Calculated properties

compound & symmetry & method & volume per atom [Å^3/atom] \\
\hline
Sr2ThIr8PbGe6Si2 & P4/mmm & r2SCAN & 18.4 \\
ScIrAl$_2$ & Fm$\bar{3}$m, cubic & r2SCAN+rVV10 & 15.2 \\